## 2H-AlN, C_N-S_N, charge +1, spin 1/2, about Cs symmetry, nucleus: Al with 3 N at 1.87 to 1.89 Å and 1 C at 2.03 Å, 2.03 Å from the atom with the most spin
PBEsol on HSE06 geometries results
remark: the isotropic part lacks core polarization
²⁷Al Fermi contact coupling A_iso: 37.7 MHz
²⁷Al dipolar hyperfine coupling b (A_∥ = a_iso + 2b): 13.5 MHz